Simulation summary

* IrSi (iridium monosilicide) (space group Pnma, #62), platinum diffusion via vacancies, Ir sublattice, paired with V_Ir, lattice parameters b < a < c: r2SCAN Bader charge on Pt in the most stable configuration -1.16 e, Pt magnetic moment in the lowest-energy configuration 0 Bohr magnetons, defect relaxation volume in the ground state -2.5 Å3, minimum Pt-Si distance in the ground state 2.42 Å, minimum Pt-Ir distance in the ground state 2.80 Å
* Co (cobalt metal) (space group P6_3/mmc, #194), cleavage fracture on a (0001) plane decorated with Pt_Co substitutional defects, 4.78 Pt atoms/nm² (1 per 4 primitive in-plane cells), charge-neutral supercell, cleavage plane between atomic layers 1.98 Å apart, Pt in the crystal prior to cleavage: PBEsol Bader charge on Pt -0.76 e, minimum Pt-Co distance 2.457 Å, Pt site moment, m(Pt) 0.38 Bohr magnetons, elongation along the sheet normal 0.13 Å
* pristine Pt(111), surface Pt atom (bonded to H and 9 Pt; 0.1 Å above the adsorbate-free surface's top heavy atom) beside the adsorbed product of the step OH* → O* + H* (earlier: OH is adsorbed alone), 0.94 nm⁻² coverage: r²SCAN on r²SCAN+rVV10 geometries (remark: the program warned about the relaxation's electronic state; the product may have lower forms) Pt Bader charge (ground state) -0.06 e, Pt Bader charge (core-hole state, incl. hole charge) -0.04 e
* one Pt atom on free-standing single-layer trigonal-prismatic (1H) MoS2 with one top-face S vacancy, at 4% biaxial tensile strain, adatom site after deposition from below: r²SCAN+rVV10 Bader charge of Pt 0.09 e, μ_Pt (Hirshfeld) 0.00 Bohr magnetons, net magnetic moment (spin) 0.0 Bohr magnetons, shortest Pt-S distance 2.27 Å, shortest Pt-Mo distance 2.62 Å